Computed values

| formula | space group | case | functional | result |
|---|---|---|---|---|
| PbSiC2 | R3m | - | DFT-PBEsol | density ρ 7.701 g/cm³; mean NN distance 1.969 angstrom; unit-cell edge length a 3.388 angstrom; lattice parameter c 16.87 angstrom; average Pb-site bond length (4 nearest neighbors) 2.206 angstrom |
| ordered Ga0.5Al0.5N | P3m1 | P3m1 configuration, 33% heteroatomic pairs | DFT-PBE | density ρ 4.625 g/cm³; mean NN distance 1.924 angstrom; unit-cell edge length a 3.172 angstrom; lattice parameter c 15.42 angstrom |